| compound | case | theory | remark | mean bond length ⟨r⟩ of the stretching bonds [Å] |
|---|---|---|---|---|
| (101)-oriented alpha-cristobalite SiO2 with 4.9 Q3 Si-OH surface sites per nm² | band of the O-H stretch of hydrogen-bonded OH bonded to Si (one mode per cell) at the reacting site after the step O-HfCl3* + N2H4 → O-HfCl2(NHNH2)* + HCl (earlier: HfCl4 binds at O-H and loses Cl as HCl), cell covering 1.6 square nanometres | PBEsol | the product may have lower forms | 1.011 |
| 2×1-reconstructed (100) face of silicon with each row consisting of identically oriented OH–Si–Si–H dimers | band of the antisymmetric C-H stretch of CH3 bonded to N (the lower in wavenumber of 2 such; 4 modes per cell) at the reacting site after the step O-H* + Hf(NEtMe)4 → O-Hf(NEtMe)3* + HNEtMe, cell covering 1.2 square nanometres | PBEsol | the product may have lower forms | 1.111 |
| β-Si3N4(0001) covered with NH2 (6.0 nm⁻²) and NH (6.0 nm⁻²) | band of the Si-N stretch of NH2 bonded to Si (mixed with the motion of the slab's own bonds; one mode per cell) at the reacting site before the step N-H* + SiH2I2 → N-SiH2I* + HI, cell covering 1.5 square nanometres | PBEsol | - | 1.732 |